First-principles data

According to rev-vdW-DF2, the reaction Mo((CH3)3CN)2(N(CH3)2)2* + O* → Mo(CH3C(CH2)(CH3)N)((CH3)3CN)(N(CH3)2)2* + OH* on Mo(110) precovered with 4.6 O per nm² (1.75 nm² cell) has a r(C···H) of the scissile bond in the transition structure of 1.55 Å, a TS H···O distance (bond formation) of 1.11 Å, a ν_imag of the transition state (magnitude, slab frozen) of 722 cm⁻¹, a net charge on the adsorbate at the saddle point (Bader partitioning) of -2.35 e and a zero-point energy contribution to the forward activation barrier of -0.15 eV.

At the rev-vdW-DF2 level, the surface reaction CCHCHCHC(ads) + O(ads) → CCHCHCC(ads) + OH(ads) on Rh(211) shows a r(C···H) of the scissile bond in the transition structure of 1.42 Å, a TS H···O distance (bond formation) of 1.21 Å, a ν_imag of the transition state (magnitude, slab frozen) of 1419 cm⁻¹, a net charge on the adsorbate at the saddle point (Bader partitioning) of -1.33 e and a zero-point energy contribution to the forward activation barrier of -0.15 eV.

At the rev-vdW-DF2 level, CH3NC(CH)O* dissociation to CH3NC(C)O* + H* at the (10-11) surface of ruthenium shows a r(C···H) of the scissile bond in the transition structure of 1.49 Å, a ν_imag of the transition state (magnitude, slab frozen) of 730 cm⁻¹, a net charge on the adsorbate at the saddle point (Bader partitioning) of -0.95 e and a zero-point energy contribution to the forward activation barrier of -0.18 eV.

At the rev-vdW-DF2 level, the surface reaction CCH2CH2CHCCH2CHC(ads) + O(ads) → CCH2CH2CCCH2CHC(ads) + OH(ads) on Ir(211) shows a r(C···H) of the scissile bond in the transition structure of 1.38 Å, a TS H···O distance (bond formation) of 1.30 Å, a ν_imag of the transition state (magnitude, slab frozen) of 1603 cm⁻¹, a net charge on the adsorbate at the saddle point (Bader partitioning) of -1.38 e and a zero-point energy contribution to the forward activation barrier of -0.17 eV.